{"formula": "AlInO3", "sg": "#160", "case": "fixed GaAlO3 cell", "xc": "PBE+D3(BJ)", "remark": "without LO-TO splitting", "highest optical phonon frequency at Γ [cm⁻¹]": 732}